Computed values

crystal & functional & remark & calculated Eg of the dielectric [eV] \\
\hline
amorphous BO1.09N0.27/monolayer MoS2 interface & dielectric-dependent PBE0 & a learned potential made the glass; this method failed its lab check & 8.368 \\
amorphous Tm0.5Zn0.5O0.91N0.23/4H-SiC interface & dielectric-dependent PBE0 & a learned potential made the glass; 4f levels left out & 3.319 \\